DFT results

Compound & Space group & Case & Method & Remark & Formation energy [eV] \\
\hline
monoclinic TaNbN$_{2}$ & #6 & neutral tantalum vacancy (site 3 of 3), 24-atom cell, μ$_{i}$ = μ$_{i}$(pure element) & PBE & - & 4.05 \\
trigonal Ti$_{2}$CN & #164 & neutral nitrogen vacancy (site 2 of 2), 48-atom cell, μ$_{i}$ = μ$_{i}$(pure element) & SevenNet-l3i5 (machine-learned potential) & - & 3.17 \\
rhombohedral CuRh$_{2}$N$_{2}$Cl$_{2}$ & #160 & neutral antisite copper on the rhodium sublattice (site 2 of 2), 28-atom cell, μ$_{i}$ = μ$_{i}$(pure element) & PBE & doubtful: it includes the strain energy of another functional's geometry & 0.69 \\
rhombohedral GST-124 & #160 & neutral antisite germanium on the antimony sublattice (site 1 of 2), 28-atom cell, μ$_{i}$ = μ$_{i}$(pure element) & LDA & doubtful: it includes the strain energy of another functional's geometry & 0.09 \\
triclinic NaH$_{2}$As$_{3}$O$_{9}$ & #2 & neutral oxygen vacancy (site 4 of 9), 30-atom cell, μ$_{i}$ = μ$_{i}$(pure element) & r²SCAN & doubtful: it includes the strain energy of another functional's geometry & 2.86 \\
tetragonal Cd$_{2}$SSe & #123 & neutral sulfur vacancy, 32-atom cell, μ$_{i}$ = μ$_{i}$(pure element) & r²SCAN & - & 2.47 \\
orthorhombic Ti$_{2}$TaNbAl$_{12}$ & #47 & neutral titanium vacancy, 32-atom cell, μ$_{i}$ = μ$_{i}$(pure element) & PET-MAD-S 1.6 (machine-learned potential) & - & 3.07 \\
rhombohedral thallium arsenic selenide & #160 & neutral selenium vacancy, 28-atom cell, μ$_{i}$ = μ$_{i}$(pure element) & r²SCAN & - & 1.59 \\
cubic sodium tetraselenoantimonate & - & neutral selenium vacancy, 32-atom cell, μ$_{i}$ = μ$_{i}$(pure element) & PBE+D3 & doubtful: it includes the strain energy of another functional's geometry & 0.60 \\
orthorhombic SnSi$_{7}$ & #38 & neutral antisite silicon on the tin sublattice, 32-atom cell, Sn-rich growth conditions & r²SCAN & - & -0.84 \\
hexagonal TaNb$_{2}$N$_{3}$ & #187 & neutral antisite niobium on the tantalum sublattice, 24-atom cell, μ$_{i}$ = μ$_{i}$(pure element) & LDA & - & -0.03 \\
trigonal Ti$_{4}$In$_{2}$CN & #164 & neutral titanium vacancy (next to 3 C), 32-atom cell, μ$_{i}$ = μ$_{i}$(pure element) & PET-OMat-S (machine-learned potential) & - & 4.55 \\
orthorhombic W$_{3}$MoSi$_{8}$ & #65 & neutral tungsten vacancy (site 2 of 2), 36-atom cell, μ$_{i}$ = μ$_{i}$(pure element) & r²SCAN & - & 3.40 \\
monoclinic GaAl$_{5}$Sb$_{6}$ & #6 & neutral antisite gallium on the antimony sublattice (site 3 of 6), 24-atom cell, μ$_{i}$ = μ$_{i}$(pure element) & SevenNet-l3i5 (machine-learned potential) & - & 1.04 \\
ZnO & F-43m & neutral Zn vacancy, 32-atom cell, Zn-rich & PET-OMat-S (machine-learned potential) & - & 5.29 \\
monoclinic Ga$_{5}$AlP$_{2}$As$_{4}$ & #6 & neutral arsenic vacancy (site 2 of 4), 24-atom cell, μ$_{i}$ = μ$_{i}$(pure element) & PBEsol & - & 2.96 \\
C15 ZrZn$_{2}$ & #227 & neutral zirconium vacancy, 24-atom cell, Zr-rich growth conditions & PET-MAD-S 1.6 (machine-learned potential) & - & 2.36 \\
trigonal SrZn$_{2}$P$_{2}$ & #164 & neutral native zinc interstitial, 30-atom cell, μ$_{i}$ = μ$_{i}$(pure element) & AM05 & doubtful: it includes the strain energy of another functional's geometry & 1.94 \\
tetragonal RuPd$_{2}$NiGe$_{2}$ & #115 & neutral antisite ruthenium on the nickel sublattice, 24-atom cell, μ$_{i}$ = μ$_{i}$(pure element) & r²SCAN & - & 1.31 \\
2H-MoS2 & P63/mmc & neutral Li interstitial, 24-atom cell, S-rich & LDA & doubtful: it includes the strain energy of another functional's geometry & -0.84 \\
Sr2CuO3 & Immm & neutral Sr vacancy, 30-atom cell, from the pure elements & r²SCAN & doubtful: it includes the strain energy of another functional's geometry & 6.32 \\
tetragonal tin(II) tungstate & #109 & neutral tin vacancy, 24-atom cell, μ$_{i}$ = μ$_{i}$(pure element) & PET-OMAD-S (machine-learned potential) & - & 0.19 \\
trigonal tritin tetranitride & #159 & neutral nitrogen vacancy (site 4 of 4), 28-atom cell, Sn-rich growth conditions & PET-OMat-S (machine-learned potential) & - & 1.36 \\
FeSi-type chromium monosilicide & - & neutral chromium vacancy, 32-atom cell, Si-rich growth conditions & SevenNet-0 (machine-learned potential) & - & 0.54 \\
MgCu2-type SrAl2 & Fd-3m & neutral Al vacancy, 48-atom cell, Sr-rich & r²SCAN & doubtful & 0.73 \\
NaBiF2Br2 & P4mm & neutral Na vacancy (V_Na), 24-atom supercell at +2% equibiaxial strain parallel to (001), pure elements as reservoirs & PET-OMat-S (machine-learned potential) & - & 3.95 \\
orthorhombic GeSi$_{3}$C$_{3}$Sn & #25 & neutral carbon vacancy (3-fold site), 32-atom cell, μ$_{i}$ = μ$_{i}$(pure element) & PBE & - & 1.71 \\
Sb2SSeTe & R3m & neutral S self-interstitial (S_i), 35-atom cell, μ_i = μ_i(pure element) & PET-OMat-S+D3(BJ) (machine-learned potential) & - & 0.86 \\
tetragonal hafnium zirconate & #115 & neutral hafnium vacancy, biaxially strained by +2.4% in the (001) plane, supercell of 48 atoms, pure-element chemical potentials & MACE-MPA-0 (machine-learned potential) & - & 15.42 \\
monoclinic Na$_{2}$CoAlO$_{4}$ & #12 & neutral oxygen vacancy (next to 2 Al and 1 Co), 32-atom cell, μ$_{i}$ = μ$_{i}$(pure element) & PBEsol & - & 5.19 \\
hexagonal TaMoCN & #187 & neutral carbon vacancy, 32-atom cell, μ$_{i}$ = μ$_{i}$(pure element) & PET-MAD-S 1.6 (machine-learned potential) & - & 1.44 \\
zinc-blende InAs & F-43m & neutral In vacancy, 32-atom cell, As-rich & PET-OMat-S (machine-learned potential) & - & 2.66 \\